DFT results

RPBE ΔSCF on r²SCAN+rVV10 geometries gives a C atom (in C2H6N; bonded to 3 H and N; one of 2 alike) of the adsorbed product of the step Hf(NMe2)4 → Hf(NMe2)3* + NMe2* on pristine Ru(0001) (coverage 0.99 × 10¹⁴ cm⁻²) (remark: its lab check passed, but had no case like this; the product may have lower forms) a BE(C 1s) relative to the Fermi edge with single-line experimental calibration of 285.23 eV. HSE06 ΔSCF on r²SCAN+rVV10 geometries predicts that a C atom (in C9H23Al2O2; bonded to 3 H and C; one of 4 alike) of the adsorbed product of the step O-SiMe3* + [AlMe2(OiPr)]2 → O-Al2Me3(OiPr)2* + SiMe4 (earlier: SiMe3(NMe2) binds at O-H and loses NMe2 as HNMe2) on OH-terminated α-cristobalite SiO2(101) bearing 4.9 single Si–OH groups per square nanometer (coverage 0.61 × 10¹⁴ cm⁻²) (remark: its lab check passed, but had no case like this; the product may have lower forms) has a BE(C 1s) relative to E_vac of the surface prior to adsorption (single-line experimental calibration) of 290.39 eV.